Computed values

DFT-PBEsol run on trigonal Ti₃Ta₃C₄Si₂ (P3m1), +4.5% (101̄0) biaxial strain, out-of-plane dimension fixed finished: mean distance to the nearest neighbour = 2.262 Å, shortest distance from Ta to its first shell of neighbours = 2.168 Å, longest distance from Ta to its first shell of neighbours = 2.278 Å
DFT-PBEsol run on PtSSe, 2D sheet, both in-plane lattice constants changed by +4.8% finished: mean distance to the nearest neighbour = 2.451 Å, height between the outermost atoms = 2.490 Å, shortest distance from Se to its first shell of neighbours = 2.511 Å, longest distance from Se to its first shell of neighbours = 2.554 Å
DFT-PBE run on CsPbBr2I (Pmmm), on the lattice of CsPbCl2I finished: mean distance to the nearest neighbour = 3.186 Å, mean distance from the Br site to its 2 nearest neighbours = 2.953 Å
DFT-PBEsol run on monoclinic PtNiSi₂ (Pm), sheared by +3% between the [100] and [010] axes finished: mean distance to the nearest neighbour = 2.353 Å, shortest distance from Ni to its first shell of neighbours = 2.306 Å, longest distance from Ni to its first shell of neighbours = 3.029 Å
DFT-PBE run on Zr3Sn3N8 (R3m), on the lattice of Zr3Ge3N8 finished: mean distance to the nearest neighbour = 2.128 Å, mean distance from the Sn site to its 4 nearest neighbours = 2.204 Å
DFT-PBE run on orthorhombic BaSrBi (Imm2), -3.6% (100) biaxial strain, out-of-plane dimension fixed finished: mean distance to the nearest neighbour = 3.424 Å, shortest distance from Bi to its first shell of neighbours = 3.364 Å, longest distance from Bi to its first shell of neighbours = 3.741 Å
DFT-PBE run on orthorhombic CoFe₂Ni (Pmm2), at the lattice parameters of CoPd₂Ni finished: mean distance to the nearest neighbour = 2.599 Å, mean distance from the Fe site to its 12 nearest neighbours = 2.668 Å
DFT-r2SCAN run on tetragonal ThRu₂Sn₂ (I4/mmm), at the lattice parameters of ThRu₂Ge₂ finished: mean distance to the nearest neighbour = 2.624 Å, mean distance from the Sn site to its 5 nearest neighbours = 2.477 Å
DFT-PBEsol run on ZrSeTe, 2D sheet finished: mean distance to the nearest neighbour = 2.735 Å, height between the outermost atoms = 3.390 Å, lattice constant a = 3.797 Å, mean distance from the Zr site to its 6 nearest neighbours = 2.776 Å
DFT-PBE run on orthorhombic ordered TiSi₀.₅Ge₀.₅ (Pmmm), +3% (001) biaxial strain, out-of-plane dimension fixed finished: mean distance to the nearest neighbour = 2.713 Å, shortest distance from Si to its first shell of neighbours = 2.713 Å, longest distance from Si to its first shell of neighbours = 2.962 Å
PBE+D3(BJ) run on rhombohedral ScSbSe₂Te (R3m), +2.25% strain along [11̄00], no Poisson relaxation finished: mean distance to the nearest neighbour = 2.795 Å, shortest distance from Te to its first shell of neighbours = 2.843 Å, longest distance from Te to its first shell of neighbours = 2.855 Å
PBE+D3(BJ) run on orthorhombic W₃MoSe₄Te₄ (Pmm2), -3% strain along [001], no Poisson relaxation finished: mean distance to the nearest neighbour = 2.577 Å, shortest distance from W to its first shell of neighbours = 2.514 Å, longest distance from W to its first shell of neighbours = 2.705 Å
DFT-PBE run on In₅GaSe₆, 2D sheet, both in-plane lattice constants changed by +1.2% finished: mean distance to the nearest neighbour = 2.627 Å, height between the outermost atoms = 5.233 Å, shortest distance from Se to its first shell of neighbours = 2.523 Å, longest distance from Se to its first shell of neighbours = 2.702 Å
DFT-PBEsol run on CsCl-type CoSi (Pm-3m), on the lattice of CoAl finished: mean distance to the nearest neighbour = 2.445 Å, mean distance from the Si site to its 8 nearest neighbours = 2.445 Å
DFT-PBEsol run on cubic Ca₂PbZrO₆ (Fm3̄m), at the lattice parameters of Sr₂PbZrO₆ finished: mean distance to the nearest neighbour = 2.241 Å, mean distance from the Ca site to its 12 nearest neighbours = 2.953 Å
DFT-PBE run on rhombohedral PbZnTe₂ (R3̄m), at the lattice parameters of PbCdTe₂ finished: mean distance to the nearest neighbour = 3.096 Å, mean distance from the Zn site to its 6 nearest neighbours = 3.020 Å